DFT results

* monoclinic NbTe2 (20-1): r2SCAN+D4 vacuum work function 5.00 eV
* Ba7La16Cu4Pt4VO40 (No. 1): HSE06 calculated bandgap energy 2.26 eV
* NdMg5Ni (132) (No. 63), non-spin-polarized: r2SCAN specific surface energy 0.97 J m⁻²
* Mn2V3O8 (100) (No. 12), slab: large: RPBE RPBE Ead(H2O) -0.58 eV, RPBE Ead(NH3) -0.75 eV, DFT-RPBE adsorption energy of H2O relative to that of NH3 0.17 eV
* wolframite-type ScTaO4 (No. 13), element: O: r2SCAN, with a core hole site-averaged oxygen 1s XPS binding energy calculated with a core hole 527.75 eV, range of O 1s core-level binding energies across sites 0.00 eV
* Sr2SnSe4 (Ama2): evGW0 from r2SCAN Eg^dir (evGW₀) 3.56 eV
* NbReSi (No. 46): r2SCAN, harmonic r2SCAN frequency of the lowest optical mode at Γ (negative values denote imaginary frequencies) 25 cm^-1, ω_max(Γ) (r2SCAN, no LO-TO splitting) 490 cm^-1, lowest wavenumber of the cell-doubling phonons calculated with r2SCAN (negative if imaginary) -33 cm^-1, phonon ω_min (r2SCAN, negative if imaginary, else 0) -33 cm^-1, max. phonon freq. (r2SCAN) 491 cm^-1
* BaPd2S4 (P21/m), (201) surface: r2SCAN E_vac − E_VBM 4.65 eV
* CoNi3Si8 (Pm-3m): RPBE (remark: on (111)) electrochemical double layer capacitance per unit area at the RPBE level 14.0 μF/cm², PZC (RPBE) -0.04 V
* Pb3CdSe4 (No. 166): r2SCAN bulk modulus B0 56 GPa
* Fe5Al (No. 12), double counting: fixed, kelvin: 600: r2SCAN+DMFT at 600 K with a fixed double counting spectral weight on magnetic ions normalised to the total at the poorer edge of the DMFT energy gap, assigned 0 if there is no gap or a broad band sets it 0.00 %
* La3Ni13B2 (P6/mmm): r2SCAN mean atomic volume 13.3 Å^3/atom